At the HISS level, a neutral vacancy on the Ge sublattice ($\mathrm{V_{Ge}}$) (site 1 of 3) in Ni$_{3}$CuY$_{2}$Ge$_{4}$ (space group P-4m2) (30-atom cell) shows a density of states within about 0.4 eV of the Fermi energy of 0.346 states/eV per atom.
According to HSE06, the Sn$_{2}$Zn$_{2}$Eu (100) surface (space group P4/nmm) (6.8 Å film) (remark: doubtful: it includes the strain energy of another functional's geometry) has a surface formation energy of 0.62 J/m^2.
At the r²SCAN+D3(BJ) level, a neutral vacancy on the Zr sublattice ($\mathrm{V_{Zr}}$) (site 3 of 3) in TiZr$_{3}$SeTe$_{7}$ (space group P3m1) (36-atom cell) shows a density of states within about 0.4 eV of the Fermi energy of 0.425 states/eV per atom.
At the PBEsol level, Ga$_{3}$In$_{2}$ScN$_{6}$ (space group P3m1) shows a compression modulus of 156 GPa.
According to HSE06, the (100) surface of Mg6AgAl (space group I4/mmm) (4.5 Å film) (remark: doubtful) has a density of states within about 0.2 eV of the Fermi energy of 0.481 states/eV per atom.
According to rev-vdW-DF2, a neutral vacancy on the Pb sublattice ($\mathrm{V_{Pb}}$) in SnPbS$_{2}$ (space group P3m1) (36-atom cell) has a density of states within about 0.4 eV of the Fermi energy of 0.293 states/eV per atom.
At the PET-OMAD-S (machine-learned potential) level, RhLaSr$_{2}$ (space group R3m) shows a V/N of 39.0 Å³/atom.
At the HSEsol level, Y3Te2S2 (space group C2/m) shows a density of states within about 0.2 eV of the Fermi energy of 0.228 states/eV per atom.
According to r2SCAN, the SnAg (100) surface (space group I4/m) (10.6 Å film) has a surface formation energy of 0.57 J/m^2.
According to PBEsol, a Se-for-Br substitution ($\mathrm{Se_{Br}}$) in a sheet of ScBr$_{3}$ (4.17% Se) has a valence band maximum below the vacuum level of 6.77 eV.
According to PBEsol, the In$_{2}$PdIrBa (100) surface (space group P4/nmm) (7.0 Å film) has a density of states within about 0.2 eV of the Fermi energy of 0.667 states/eV per atom.
At the HSE03 level, TaBa$_{2}$RbO$_{5}$ (space group Immm) shows a computed E$_{gap}$ of 4.55 eV.
At the r2SCAN level, Se substituting for S (next to 5 Cd and 1 Sn) in Cd3SnS4 (space group P4/mmm) (1 in 16) shows a lattice parameter a of 3.939 Å, a unit cell dimension c of 11.06 Å, an average distance from the dopant site to its 6 nearest neighbors of 2.826 Å and a relative variation of the volume per atom of 0.815 %.
According to PBEsol, TiZrLu$_{2}$O$_{7}$ (space group Imma) has a computed E$_{gap}$ of 2.39 eV.
According to PET-OMat-S (machine-learned potential), Ga$_{2}$Li$_{2}$S$_{2}$TeSe (space group P1) has a V/N of 23.7 Å³/atom.
According to MS0, a neutral H interstitial ($\mathrm{H_{i}}$) in PdFr$_{2}$H$_{6}$ (space group Fm-3m) (36-atom cell) (remark: doubtful: differences from other cells or methods may come from unequal k-meshes, smearings or other settings) has a maximum atom-resolved spin moment of 0.375 Bohr magnetons.
According to LDA, the RbCsTe$_{3}$ (110) surface (space group Cmc2$_{1}$) (20.5 Å film) has a valence band maximum below the vacuum level of 4.12 eV.
According to PBEsol, a neutral vacancy on the Ti sublattice ($\mathrm{V_{Ti}}$) in Al$_{2}$Mo$_{2}$Ti (space group P4/mbm) (30-atom cell) has a density of states within about 0.4 eV of the Fermi energy of 0.495 states/eV per atom.
At the BEEF-vdW level, Ni$_{2}$Co$_{2}$GeSi$_{3}$ (space group Fmm2) shows a density of states within about 0.2 eV of the Fermi energy of 0.378 states/eV per atom, a degree of spin polarisation around E$_{F}$ of -32.78 % and a maximum atom-resolved spin moment of 0.349 Bohr magnetons.
According to r2SCAN, the (10-10) surface of BaV2CoO8 (space group P-3) (4.5 Å film) has a mean nearest-neighbour (NN) spacing of 1.805 Å, a film thickness measured between the outermost atomic centers of 3.123 Å and a smallest interatomic separation of 1.631 Å.
According to MACE-MPA-0 (machine-learned potential), Rh$_{4}$IrCo$_{5}$La$_{2}$ (space group C2/m) has a formation energy from the elements of -0.17 eV atom⁻¹.
In the lab, bulk CdTe (F-43m) shows a band gap of 1.49 eV (300 K). According to HISS+SOC, the CdTe (010) surface (space group Pbca) (4.6 Å film) has a computed minimum direct energy gap of 3.060 eV.
According to PBEsol+DMFT, a (111)-oriented slab of RhMn$_{3}$ (about 8 Å thick) has a largest persistent d-electron local moment in the paramagnet of 1.102 Bohr magnetons, a maximum short-time (τ = 0) d-shell moment of 2.422 Bohr magnetons and a quasiparticle mass enhancement 1/Z of 1.978.
At the r2SCAN level, a (110)-oriented slab of CrTa$_{3}$ (about 9 Å thick, with Mo for the outermost Cr) shows a computed E$_{gap}$ of 0.00 eV.
At the PBEsol level, AlCoY$_{2}$ (space group P4/mmm) shows a density of states within about 0.4 eV of the Fermi energy of 0.609 states/eV per atom, a degree of spin polarisation around E$_{F}$ of 0.94 % and a maximum atom-resolved spin moment of 0.869 Bohr magnetons.
At the HSE06 level, Ge substituting for Si (site 3 of 3) in Fe4TiSi3 (space group P4/mmm) (1 in 12) shows a substitutional energy of 1.37 eV.
According to MACE-MPA-0 (machine-learned potential), TaWN2 (space group Pc) has an energy of mixing ΔE$_{mix}$ (reference states: WN and TaN, both in space group I41md) of -10.79 meV/atom.
At the v2-sregTM level, a W-for-Mo substitution ($\mathrm{W_{Mo}}$) in VMoSe$_{2}$Te$_{2}$ (space group P3m1) (1 in 4) shows a density of states within about 0.4 eV of the Fermi energy of 0.243 states/eV per atom, a degree of spin polarisation around E$_{F}$ of -27.28 %, a net μ$_{spin}$ per cell of 3.465 Bohr magnetons and a maximum atom-resolved spin moment of 0.891 Bohr magnetons.
At the optB88-vdW level, a neutral Zr vacancy (next to 4 Ag and 8 Zr) in HfZr4Ag (space group P4/mmm) (24-atom cell) shows a density of states within about 0.4 eV of the Fermi energy of 1.175 states/eV per atom.
According to HISS, a Mo-for-Fe substitution ($\mathrm{Mo_{Fe}}$) in Fe$_{3}$MnSi$_{4}$ (space group R3) (1 in 12) has a density of states within about 0.4 eV of the Fermi energy of 0.159 states/eV per atom, a degree of spin polarisation around E$_{F}$ of 15.72 %, a net μ$_{spin}$ per cell of 29.96 Bohr magnetons and a maximum atom-resolved spin moment of 3.167 Bohr magnetons.
At the optB88-vdW level, Ba substituting for Cs (site 2 of 2) in Cs2GeSe4 (space group C2/m) (1 in 12) (remark: doubtful: it includes the strain energy of another functional's geometry) shows a substitutional energy of -0.78 eV.
At the HSE06 level, Al$_{3}$Pt$_{2}$ (space group C2/m) shows a V/N of 15.9 Å³/atom.